| compound | space group | case | method | remark | classical capture barrier from the configuration-coordinate curves (electron capture at charge +1) [eV] | Marcus capture barrier (electron capture at charge +1) [eV] |
|---|---|---|---|---|---|---|
| bixbyite In2O3 | #206 | substitutional iridium impurity at the indium site, on the In site with 6 O neighbours at a mean 2.18 Å, net spin 1 μB at charge +1 and 0 μB at charge 0 | HSE06 | the carrier changes its orbital on the way; such barriers missed their lab check, and real ones can be far lower | 0.02 | 0.02 |